Calculated properties

With Boltzmann equation in the hybrid HSE06+D3, we obtain for NbI2Cl2 [Immm, no. 71] (temperature: 300) a mean lattice thermal conductivity at 300 K by the Boltzmann equation in HSE06 of 2.19 W/(m K), a lattice thermal conductivity in its worst direction at 300 K by the Boltzmann equation in HSE06 of 1.00 W/(m K), a ratio of the best direction's lattice thermal conductivity to the worst's at 300 K by the Boltzmann equation in HSE06 of 4.35, a mean width of the phonons, as a share of their frequency, at 300 K by the Boltzmann equation in HSE06 of 1.72 % and a share of the lattice thermal conductivity that is tunnelling between modes at 300 K by the Boltzmann equation in HSE06 of 3.76 %.